Crystal, Functional, Theoretical band gap [eV]
cubic MoF6, hybrid DFT (HSE06), 5.95